{"formula": "diamond cubic silicon", "sg": "Fd-3m, No. 227", "case": "Ge–Se complex (GeSi–SeSi), charge +2, atom: Se with 3 Si at 2.49 Å and 1 Ge at 2.62 Å, part of the defect", "xc": "HSE06 ΔSCF on r2SCAN geometries", "remark": "such values missed their lab check, which had only other elements; one k-point can split like atoms by about 0.3 eV; less sure, as charge may have moved towards the hole", "Se 3d XPS chemical shift vs. Se on the Si site (q = 0) [eV]": 1.30}
{"formula": "2H-tungsten diselenide", "case": "N–H complex (N_{Se}–H_{i}), 2H polytype, at the measured lattice, charge 0, atom: Se with 3 W at 2.52 to 2.54 Å, 3.2 Å from the defect", "xc": "PBEsol ΔSCF on r2SCAN geometries", "remark": "such values missed their lab check, which had only other elements", "binding-energy shift of the Se 3d photoemission peak from its position in the defect-free material [eV]": -0.04}
{"formula": "amorphous HfO2 on monolayer WSe2", "case": "Se atom (bonded to 3 W at 2.51 to 2.52 Å; 1.6 Å into the monolayer WSe2 from the interface) in a stack", "xc": "r2SCAN ΔSCF on HSE06+D3(BJ) geometries", "remark": "atoms' shifts narrowly missed their lab check; one small model of the interface", "core-level Se 3d binding-energy shift (relative to the mean line inside the monolayer WSe2) [eV]": 0.01}